First-principles data

Task: estimate the revPBE result for a freestanding sheet of W3MoTe8 (remark: doubtful: it includes the strain energy of another functional's geometry).
Answer: ΔE_mix vs. isostructural 2D MoTe2 and 2D WTe2 -0.689 meV/atom

Q: What does DFT-PBEsol give for a freestanding sheet of WMoTe4 (remark: doubtful: the cell and its end members may not have kept one structure)?
A: The ΔE_mix vs. isostructural 2D MoTe2 and 2D WTe2 is -1.124 meV/atom.